Calculated properties

Q: What does a mean-field microkinetic model on optB88-vdW//rev-vdW-DF2 (worse than guessing on published processes) give for thermal ALD of Ru on Ru(0001) from Ru(hfac)2(CO)2, then O2, then CH3OH (doses: 10 Pa for 2 s then 100 Pa for 10 s then 100 Pa for 10 s, with 5 s purges, hfac: hexafluoroacetylacetonate) (remark: this model missed its lab check; the model has no sink for the precursor's carbon, so any that stays limits growth; self-limited growth)?
A: The net Ru GPC at 300 °C is 1.1 atoms/nm² and the net Ru GPC at 400 °C is 0.94 atoms/nm².